Calculations on the aqueous complexation equilibrium SbCl2(OH)2⁻ + H⁺ + Cl⁻ = SbCl3(OH)⁻ + H2O with DLPNO-CCSD(T)/CBS//B3LYP-D4 plus ωB97M-V/SMD solvation with no outer waters and a literature proton hydration energy (remark: not checked against measurements, and ωB97M-V/SMD's mean absolute error on binding constants is 8.1 log units) yield a log10 of the equilibrium constant at 25 °C of 9.4.
With DFT (r2SCAN), we obtain for a freestanding 1.06-nm-thick (110)-oriented thin film of cubic IrAl (space group Pm-3m) (slab of 5 atomic layers, ordered N adlayer (7.9 atoms/nm²) on the top surface) (remark: the adsorbed layer is unstable against desorbing as molecules) a relaxed interlayer spacing (layers 1 and 2 from the top) of 2.266 Å, a relaxed interlayer spacing (layers 2 and 3 from the top) of 2.089 Å and a relaxed interlayer spacing (layers 3 and 4 from the top) of 2.117 Å.
With DFT (LDA), we obtain for h-BN-like GaN with 8.33% La substitution on the cation sublattice, layers constrained to be planar (lattice-matched in plane to wurtzite (0001), biaxially strained by +3%, one SQS supercell (Ga44La4N48)) (remark: not checked against measurements) an energy relative to the wurtzite film of 384.9 meV per formula unit.
Calculations on an O atom (bonded to 2 Si at 1.70 Å and 1 Ta at 2.72 Å; 2.6 Å into the amorphous SiO2 from the electrode's outer plane) in a stack of TaN(001)/amorphous SiO2/TaN(001) with an excess of 4.0 O atoms nm⁻² with PBEsol ΔSCF on r2SCAN geometries (remark: atoms' shifts narrowly missed their lab check; one small model of the interface; the oxide's binding energies are probably too high) yield a core-level O 1s binding energy (from the Fermi level, calibrated to one measured line) of 532.75 eV.
With PBE0-D3(BJ)//ωB97X-D3(BJ), we obtain for the removal of SiH3 from gaseous Ir(SiH3)(CO) to leave Ir(CO) (remark: not checked against measurements; includes a large, rough spin-orbit shift) a bond dissociation energy at 0 K of 2.82 eV.
Calculations on the reaction cyclo[C(CH3)CH2CH2CH2CH2]* → cyclo[C(CH3)CH2CH2CH2CH]* + H* on Si-terminated ZrSi2(021) (axes c < a < b) with rev-vdW-DF2 (remark: not checked against measurements) yield a reaction energy (each species adsorbed separately) of 0.02 eV.
With DFT (r2SCAN), we obtain for tetragonal (P42/nmc) ZrO2 with Be on 6.25% of the cation sites and compensating vacancies on 3.12% of the O sites (stress-free, one quasi-random Zr30Be2O62 cell) (remark: the same calculation in r2SCAN+rVV10 missed its lab check) an energy relative to the polar Pca21 phase of -31.8 meV per formula unit.
With HSE06-D3//r2SCAN+rVV10, we obtain for (benzene)(1,3-cyclohexadiene)ruthenium adsorbed on Si(100)-(2×1), with one Cl on each dimer atom (non-dissociative adsorption, θ = 0.85 nm⁻²) (remark: not checked against measurements; the gap nearly closes, so it's sensitive to the cell and method) an adsorption energy (negative if bound) of -0.61 eV.
Calculations on a Ga atom (with a share of the trapped electrons; neighbours O at 1.86, 1.89 and 1.90 Å; nearest metal In at 2.59 Å; 1.49 Å from the defect) at an O vacancy (charge 0; the missing O was bonded to 2 In and 1 Ga; nearest metals Ga at 1.5 Å, In at 1.8 Å, Zn at 3.2 Å, In at 3.3 Å and Zn at 3.4 Å) in a-In–Ga–Zn–O with cation ratio In:Ga:Zn = 5:1:6 with r2SCAN ΔSCF (remark: not checked against measurements; a learned potential made the glass; includes a lasting rearrangement of the glass) yield a core-level Ga 2p binding-energy shift (relative to its element's mean in the defect-free film) of -0.43 eV.
Calculations on Br incorporated on the O sublattice in α-Al2O3 (space group R-3c) with G₀W₀@r2SCAN + r2SCAN relaxation energies (remark: the carriers may be the host's own; a charge may not be stable; the host's gap may be too narrow; not converged with the cell's size; not checked against measurements) yield a transition level above valence band (+2/+1) of 0.32 eV.
With B2GP-PLYP-D3(BJ)//ωB97X-D3(BJ), we obtain for the gas-phase dissociative electron attachment e⁻ + BMe2(AsH3) → BMe2⁻ + AsH3 (remark: not checked against measurements; the neutral has a lower form) a thermochemical threshold energy at 0 K of 0.51 eV.
With RPBE on rescaled r2SCAN geometries, we obtain for a free-standing 0.7 nm thick (10-10) film of Ru (space group P63/mmc) (6 atomic layers, both faces Ru-terminated and cut 0.78 Å above the next layer, with 8.7 N atoms/nm² adsorbed in an ordered layer on the top face) (remark: not checked against measurements) an adsorption energy per N atom (against ½ N2, negative if bound, without zero-point energy) of -0.08 eV.